DFT results

compound	symmetry	method	result	measured
SrCu2GeS4	P3221, trigonal	HSE06	computed least direct gap 2.51 eV; computed band gap with spin-orbit coupling 2.48 eV; density 4.11 g/cm³; energy above competing phases -33 meV/atom	SrCu2GeS4 (trigonal): band gap 2.8 eV, density 4 g/cm³ (directly measured density)
CuZn2InS4	I-4	HSE06	computed least direct gap 2.02 eV	-
MgHg2Se2S	Cmc21, orthorhombic	HSE06+D3	computed least direct gap 1.35 eV; computed band gap with spin-orbit coupling 1.28 eV; density 6.57 g/cm³; energy above competing phases 89 meV/atom	-
Ga2BiP	I-42d, tetragonal	HSE06+D3	computed least direct gap 0.80 eV; computed band gap with spin-orbit coupling 0.50 eV; density 6.48 g/cm³; energy above competing phases 63 meV/atom	-
Li4C3	C2/m, monoclinic	HSE06	computed least direct gap 2.89 eV	-
ordered Mg0.5Cd0.5Se	P-4m2, tetragonal	HSE06	computed least direct gap 2.49 eV	-
Ba2MgO3	Immm, orthorhombic	HSE06	computed least direct gap 3.03 eV	-
ScNb(PO4)2(SO4)	Cc	r2SCANh	computed least direct gap 3.95 eV; computed band gap with spin-orbit coupling 3.94 eV; density 2.86 g/cm³; energy above competing phases 31 meV/atom	-